A (010)-oriented surface of BaTeI in Immm (16.2 Å film) was studied in SevenNet-0 (machine-learned potential), where its surface formation energy equals 0.08 J m-2.
Within r²SCAN, TaV$_{3}$Cr$_{2}$Co$_{2}$ in I4mm (remark: doubtful) is found to have a formation enthalpy of -0.06 eV per atom.
Within r²SCAN+rVV10, an isolated sheet of Mo$_{4}$S$_{5}$Se$_{2}$Te (remark: doubtful) is found to have an ionization potential of 5.53 eV.
Strontium on the lanthanum site ($\mathrm{Sr_{La}}$) in a sheet of LaTlI (1 in 8) was studied in PBEsol+D3 (remark: doubtful: a reported test of magnetic order or of stability may not show what is said of it), where its energy of substitution equals -0.20 eV.